{"formula": "free-standing rs-MgO(100) (bulk space group Fm-3m, thickness of 7 cation layers)", "case": "3×3 cell, bare, doped with 1 Ba for Mg per 79 Å² cell, dopants in the outermost cation layer", "xc": "LDA on r²SCAN+rVV10 geometries", "remark": "the same calculation in r2SCAN+rVV10 missed its lab check", "barium segregation energy from the film interior, negative if favorable [eV per Ba]": -5.087}